Simulation summary

## H atom transfer from adsorbed CH$_{3}$C(CH$_{3}$)NCHCH$_{2}$ to the Al-terminated Ni$_{2}$Al$_{3}$(10$\bar{1}$1) surface, leaving CH$_{3}$C(CH$_{3}$)NCHCH*
harmonic transition-state theory on r2SCAN+rVV10//rev-vdW-DF2 results
remark: the same calculation in rev-vdW-DF2 missed its lab check on barriers
decadic logarithm of the forward rate coefficient in s⁻¹ at 200 °C: -0.4
decadic logarithm of the forward rate coefficient in s⁻¹ at 300 °C: 2.0
decadic logarithm of the forward rate coefficient in s⁻¹ at 400 °C: 3.7
base-10 logarithm of the per-site reverse rate constant in s⁻¹ at 300 °C and unit coverages: 3.2
log10 of the reactive uptake coefficient per gas-surface collision at T = 300 °C: 0.0